DFT-PBEsol run on Hf2ZrPb3O9 (Cm, no. 8), in the Pb3ZrTi2O9 lattice finished: calculated E_gap = 2.31 eV